First-principles data

formula & case & method & remark & ⁶⁷Zn NMR quadrupolar coupling parameter C_Q [MHz] & η (EFG) \\
\hline
amorphous In-Ga-Zn oxide (In:Ga:Zn = 1:1:2) & Zn atom (bonded to 4 O; 3.95 Å from the defect) at an O vacancy (charge 0; the missing O was bonded to 3 In and 1 Zn; nearest metals In at 1.8 Å, Zn at 1.8 Å, In at 2.2 Å, In at 2.9 Å and Zn at 3.7 Å) & r2SCAN & such values missed their lab check; a learned potential made the glass & 21.3 & 0.79 \\